- rock-salt vanadium monohydride: DFT (PBE) atomic volume 7.7 Å³/atom
- NbTaAl6 in C2/m, -2% biaxial strain in the (001) plane: PET-OMat-S (machine-learned potential) atomic volume 15.6 Å³/atom